Calculations on RbB5C in P4/nmm with r2SCAN, of the electrons alone, at long wavelengths yield a RI of 2.437 and an optical birefringence of 0.035.
With r2SCAN, of the electrons alone, at long wavelengths, we obtain for trigonal F₆Na₂Pt in No. 150 a RI of 1.470 and an optical birefringence of 0.028. Experimentally, it has a refractive index of 1.448 (single crystal, least principal value).
Calculations on inverse perovskite BaF₃Li with r2SCAN, of the electrons alone, at long wavelengths yield a RI of 1.582 and an optical birefringence of 0.000. Experimentally, it has a refractive index of 1.544 (at 632.8 nm).
With r2SCAN, of the electrons alone, at long wavelengths, we obtain for Li2TiO3 in Imm2 a RI of 2.140 and an optical birefringence of 0.390.
Calculations on orthorhombic CsHgSbSe₃ in No. 36 with r2SCAN, of the electrons alone yield a RI of 2.789 and an optical birefringence of 0.793.
With r2SCAN, of the electrons alone, at long wavelengths, we obtain for orthorhombic PtSeSn in No. 29 a RI of 4.525 and an optical birefringence of 0.082.
With r2SCAN, of the electrons alone, at long wavelengths, we obtain for NaCoBeH6 in P3m1 a RI of 1.756 and an optical birefringence of 0.452.
With r2SCAN, of the electrons alone, at long wavelengths, we obtain for Li2ZrTe3 in C2/m a RI of 3.286 and an optical birefringence of 0.578.